Q: What does HSE06 with r2SCAN's spin-orbit shift give for a bilayer with Mo₀.₇₅W₀.₂₅Se₂ on top of WTeSe?
A: The theoretical lower sheet's gap is 1.493 eV and the theoretical upper sheet's gap is 1.776 eV.

Task: estimate the HSE06 with r2SCAN's spin-orbit shift result for a bilayer with GaS on top of ZrNCl.
Answer: theoretical lower sheet's gap 2.881 eV and theoretical upper sheet's gap 3.297 eV

Q: What does HSE06 with r2SCAN's spin-orbit shift give for ZnPS3 on GaS?
A: The theoretical lower sheet's gap is 3.297 eV and the theoretical upper sheet's gap is 3.430 eV.